DFT results

* rhombohedral ordered Si0.5Ge0.25Sn0.25 (11-20) (space group R3m, rhombohedral), film thickness: 6.2 Å, termination: H: PBE conduction band minimum below the vacuum level 3.3 eV